| Compound | Case | Method | Remark | Result |
|---|---|---|---|---|
| 5-layer stack of WS2 in AbA BcB CbC AcA CbC stacking | stacking notation starts at the bottom, capitals mark anions | HSE06 on r²SCAN+rVV10 geometries | not checked against measurements | valence-band maximum (VBM) at Γ vs. vacuum above the slab -5.541 eV; fraction of the VBM state localized on layer 1 from the bottom 6 %; fraction of the VBM state localized on layer 2 from the bottom 28 %; fraction of the VBM state localized on layer 3 from the bottom 38 %; fraction of the VBM state localized on layer 4 from the bottom 23 %; fraction of the VBM state localized on layer 5 from the bottom 5 % |
| gaseous WH2⁻ | sextet, anion of: tungsten dihydride | ωB97X-D3(BJ) | - | ZPE 0.195 eV |